HSE06//r2SCAN+rVV10 predicts that hydroxylated rutile SnO2(110), with 4.7 terminal OH and 4.7 bridging OH per nm², after adsorbing 1.6 HCl per nm² (1.29 nm² cell) (remark: sensitive to the slab's thickness) has a HOMO level of the slab's upper half relative to vacuum of -8.39 eV and an E_LUMO − E_vac for the upper half of the slab of -5.13 eV.

r2SCAN predicts that C [Fd-3m] (in shear on (110) along [1-10], other stresses relaxed) has a Cauchy shear stress at 40.2% shear strain of 139.4 GPa, a Cauchy shear stress at 42% shear strain of 138.9 GPa and a Cauchy shear stress at 45.5% shear strain of 134.3 GPa.

LC-ωPBE-D3(BJ)/SMD//B3LYP-D4 gives the aqueous oxidation of the Si-H bond of Si(NH2)3-H (a cluster model of hydrogen-rich nitride or polysilazane) by H2O2 (3 additional explicit water molecules, 1 M etchant, stepwise oxidation, alternative to the lowest pathway found) (remark: this method missed its lab check; the vibrations don't confirm a saddle) a Gibbs free energy barrier at 25 °C (largest rise from the reactants or any preceding minimum) of 99.8 kJ/mol.

HSE06 predicts that Sr,Ta-codoped polar orthorhombic ZrO₂ (Pca2₁) with 3.12% Sr and 6.25% Ta on the cation sites (mechanically free, single Zr₂₉Ta₂SrO₆₄ SQS, monodomain, long axis as 1, polarization as 3, sign of P taken from the fluorite reference) (remark: not checked against measurements) has a stress-form piezoelectric constant (e33) of -1.44 C/m², a stress-form piezoelectric constant (e31) of -2.27 C/m², a stress-form piezoelectric constant (e32) of -1.80 C/m², a stress-form piezoelectric constant (e15) of -0.32 C/m² and a stress-form piezoelectric constant (e24) of 0.70 C/m².

PBEsol + non-self-consistent spin-orbit coupling on rescaled r2SCAN geometries gives a suspended (110)-oriented film, 0.91 nm in thickness, of MoSi₂ [I4/mmm] (4 ML, T = 300 K, I ∥ [11̄1̄]) (remark: not checked against measurements) a width-normalised Sharvin conductance G_Sh/W of 4.71 G₀/nm, an area-normalized ballistic conductance of 0.404 ×10¹⁵ S/m², a ballistic G/A as a fraction of the bulk value of 2.61 and a (σ/τ)/(σ/τ)_bulk at equal constant τ of 1.77.

r2SCAN+rVV10 gives the reaction O-H* + Mo(PhEt)2 → O-Mo(PhEt)(PhEt·H)* (Mo(PhEt)2 = bis(ethylbenzene)molybdenum) at a full inhibitor layer of trimethoxy(propyl)silane (bound by Si(nPr)(OMe)3 + H* → SiC5H13O2* + CH4O; 2.8 per nm²), less one molecule per cell, on a-SiO₂ (4.1 OH/nm²) (1.45 nm² surface unit cell) (remark: not checked against measurements; a spectator ligand has slipped on or left its metal; one patch of a glass that a learned potential made; the slab has a lower form) a ΔE_rxn (separated reactants → adsorbed products) of 0.19 eV.

B3LYP-D4/C-PCM predicts that the intermediate in the aqueous cleavage of the Si-H bond of Si(OSiH3)(SiH3)(OH)-H (a cluster model of silicon with oxygen) by F⁻ (3 further explicit waters, etchant at 1 mol/L, associative path; at this point: adduct) has a Si(central)–H(leaving) bond length of 1.494 Å, an interatomic distance between Si and F in the new bond of 1.759 Å and a ∠(new bond, bond to LG) of 89 deg.

PBEsol on rescaled r2SCAN geometries gives a suspended (100)-oriented film, 0.62 nm in thickness, of Ag [Fm3̄m] (3-atomic-layer-thick film) (remark: this method missed its lab check on elements' work functions) a Φ of 4.44 eV.

B2GP-PLYP-D3(BJ)//ωB97X-D3(BJ) gives the gas-phase dissociation Ni(CO)2(PMe3) → Ni(CO)2 + PMe3 (remark: not checked against measurements) a ΔE_diss(0 K) of 1.93 eV.

HSE06-D3(BJ)//r2SCAN+rVV10 predicts that the reaction N-H* + SiHCl3 → N-SiHCl2* + HCl on amorphous Si₂N₂O functionalized with NH₂ at 1.7/nm², OH at 3.4/nm² and NH at 3.4/nm² (1.18 nm² surface unit cell) (remark: r2SCAN+rVV10 missed its lab check on barriers; its edge-sharing tetrahedra may be unusually reactive; one patch of a glass that a learned potential made; the slab has a lower form) has a transition-state energy relative to the separated reactants of -0.10 eV.

PBEsol gives polar orthorhombic (Pca21) Hf₀.₅Zr₀.₅O₂ with Ce on 6.25% of the cation sites (film orientation (001), 0% biaxial strain, Hf₁₅Zr₁₅Ce₂O₆₄ simulation cell, one quasi-random structure) (remark: not checked against measurements) an a lattice parameter of 5.260 Å, a b-axis lattice constant of 5.061 Å and a lattice parameter c of 5.084 Å.

scalar-relativistic LDA predicts that the technetium–platinum neutral-atom pair in isolation (lowest electronic state found, unrestricted calculation) (remark: unlike r2SCAN's) has a 2M_S at R = 1.1 Å of 1.

PBEsol on HSE06 geometries predicts that the point defect N_O in hexagonal GeO₂ (charge +1, spin 1, about C1 symmetry, nucleus: O with 2 Ge at 1.75 Å, 3.05 Å from the atom with the most spin) (remark: a lower, rearranged state exists) has an isotropic hyperfine parameter a for ¹⁷O of -4.26 MHz, an anisotropic part b of the ¹⁷O hyperfine interaction (A∥ = a_iso + 2b) of -1.79 MHz, a ¹⁷O quadrupolar coupling constant C_Q of -7.07 MHz and a spin-up minus spin-down electron count in the atom's Voronoi cell of 0.022 electrons.

LAK on r2SCAN geometries predicts that an O atom (bonded to 4 In; 3.10 Å from the defect) at interstitial H (charge -1; as a hydroxyl; nearest metals In at 2.6 Å, In at 2.7 Å, In at 2.7 Å, In at 2.8 Å and In at 2.9 Å) in In₂O₃ in the amorphous state (remark: such values missed their lab check; a learned potential made the glass; it may ionize in a larger cell; metals trap two of the electrons, and in HSE06 such forms are almost never as stable as charge +1) has an electric quadrupole coupling constant C_Q of the O-17 nucleus of 3.10 MHz.

r2SCAN-D4/SMD//B3LYP-D4 gives silicon–hydrogen bond hydrolysis by liquid water for silicon modeled as a SiH(SiH₃)₂-H cluster (associative reaction in pure water with 3 more waters included explicitly) (remark: this method missed its lab check) a free energy of the pre-reaction complex with respect to the isolated reactants at 25 °C of 22.1 kJ/mol, a ΔG_IM relative to the sum of the isolated reactants (adduct intermediate, T = 25 °C) of 107.2 kJ/mol, a Gibbs free energy of TS2 (Si–H cleavage and 2 H transfers) relative to the separated reactants at 25 °C of 110.8 kJ/mol and a relative Gibbs energy of the post-reaction complex (25 °C, separated reactants as zero) of -26.7 kJ/mol.

rev-vdW-DF2 gives an overlayer of CH on Al-terminated Al₃Ti(110) (1.4 nm² surface supercell) (remark: not checked against measurements) a mean reaction energy per adsorbate for forming the adlayer from CH₄(g) and H₂(g), at 0.7 nm⁻² of 1.23 eV, a mean reaction energy per adsorbate for forming the adlayer from CH₄(g) and H₂(g), at 2.1 nm⁻² of 1.25 eV, a mean reaction energy per adsorbate for forming the adlayer from CH₄(g) and H₂(g), at 4.3 nm⁻² of 1.31 eV and a mean reaction energy per adsorbate for forming the adlayer from CH₄(g) and H₂(g), at 6.4 nm⁻² of 1.38 eV.

PBEsol predicts that polar orthorhombic (Pca21) Hf0.5Zr0.5O2 with S on 6.25% of the anion sites (mechanically free, single Hf₁₆Zr₁₆O₆₀S₄ SQS, monodomain, long axis as 1, polarization as 3, sign of P taken from the fluorite reference) (remark: not checked against measurements) has a piezoelectric tensor component d33 of -4.5 pm/V, a piezoelectric tensor component d31 of -0.4 pm/V, a piezoelectric tensor component d32 of -2.4 pm/V, a piezoelectric tensor component d15 of -0.8 pm/V, a piezoelectric tensor component d24 of 15.6 pm/V and a film piezoelectric modulus d33,f under substrate clamping, along c of -5.60 pm/V.

r2SCAN predicts that Si on Hf's site next to Ti on Hf's site in monoclinic HfO2 [P21/c] (charge 0, C1 symmetry, local vibrational mode: the highest of 2, mainly a stretch of O-Si) (remark: its lab check passed, but had no case like this) has a change in harmonic wavenumber when the defect's silicon-28 atom is replaced by silicon-30 of -4.9 cm⁻¹ and a ¹⁶O → ¹⁸O isotope shift of the harmonic frequency for an O atom 1.65 Å from the defect Si atom of -38.0 cm⁻¹.

harmonic transition-state theory on optB88-vdW//rev-vdW-DF2 predicts that the reaction HCOOH* → CHOH* + O* on Rh(211) precovered with 1.7 hfac per nm² (1.78 nm² cell, hfac: hexafluoroacetylacetonate) (remark: the same calculation in rev-vdW-DF2 missed its lab check on clean surfaces' barriers; the search may have missed a lower arrangement of the layer; any barrier to entering the layer is left out) has a log10 of the reactive sticking probability at 300 °C, assuming no blocking by the layer of -4.1.

optB88-vdW//rev-vdW-DF2 predicts that F–P bond cleavage in adsorbed PF, leaving F* and P*, on IrAl(110) with mixed Al/Ir termination (remark: the same calculation in rev-vdW-DF2 missed its lab check; an adsorbate has partly split; the saddle has no imaginary mode on a rigid slab; the saddle is mainly another motion than the bond's breaking) has an activation energy (E_a) relative to the adsorbed reactant state of 0.21 eV.

r2SCAN with HSE06 band edges predicts that the point defect Naᵢ in ferroelectric orthorhombic ZrO₂ (using elemental reference phases for the atomic chemical potentials) (remark: a lower state may be missing; not checked against measurements) has an energy of defect formation with the Fermi level at the gap centre of 1.78 eV and a thermodynamically stable charge state at E_F = E_VBM + E_g/2 of 1 e.

PBEsol predicts that wurtzite GaN doped with 45.8% Sc on the cation sites (zero stress, one Ga₂₆Sc₂₂N₄₈ special quasirandom structure (SQS)) (remark: the same calculation in r2SCAN+rVV10 missed its lab check) has an ε∞ (E ⊥ c) of 6.35 and a high-frequency dielectric constant parallel to the c axis of 6.62.

transition-state theory on optB88-vdW//r2SCAN+rVV10 gives the reaction HfCpCl3 → Hf(C5H5)Cl2* + Cl* (HfCpCl3 = trichloro(cyclopentadienyl)hafnium) at a full inhibitor layer of acetic acid (bound by AcOH → C2H3O2* + ½ H2; 7.4 per nm²) on bare W(110) (1.48 nm² cell, gas at 10 Pa) (remark: not checked against measurements; the inhibitors move aside, over an unknown barrier; with estimated vibrations) an Arrhenius E_a of the reaction from the adsorbed state at 250 °C of 2.65 eV, a log10 of the rate constant from the adsorbed state in s⁻¹ at 250 °C of -13.3, a log10 of the reverse rate constant in s⁻¹ at 250 °C of 4.3 and a log10 of the one-way (forward) rate per site in s⁻¹ at 250 °C, with no reverse reaction of -21.4.

PBE0-D3(BJ) on r2SCAN+rVV10 geometries predicts that one Xe atom in carbon-doped oxide (SiCOH) with one CH3 per Si (amorphous Si₂₂C₂₂O₃₃H₆₆ model) (at the bottleneck in one periodic cell, closest contact 2.87 Å between Xe of the gas and H of the glass, opening centred 1.53 Å from the nearest atom of the undisturbed structure) (remark: not checked against measurements; the glass is a bond-switching model; what the saddle joins is unconfirmed; one of the path's saddles is unconfirmed, so the barrier may be too low; a lower path may be missing; the top is approximate, as no saddle converged) has an overall permeation barrier along the optimal minimum-energy path (MEP) through the glass, referenced to the isolated gas species of 0.37 eV and an energy barrier for diffusion along the easiest path through the glass (highest point minus lowest-energy site) of 0.55 eV.